DFT results

Task: estimate the DFT-PBEsol result for interstitial Si in bixbyite In2O3 (Ia-3) (charge +4).
Answer: interatomic separation r(Si-O) for the 2 O atoms closest to Si 1.63 angstrom, Si–O bond-stretching stiffness for each of the 2 O atoms closest to Si 24.9 eV/Å², 3rd to 4th shortest Si–O interatomic distance 1.66 angstrom and k_stretch(Si–O) for the 3rd–4th nearest O 20.7 eV/Å²